Crystal, Symmetry, Method, Computed smallest direct gap [eV]
trigonal Pt2S2Se4Sn, P-3m1, N12-SX, 1.523
orthorhombic Cs3NaTe4, Immm, HSE06, 1.573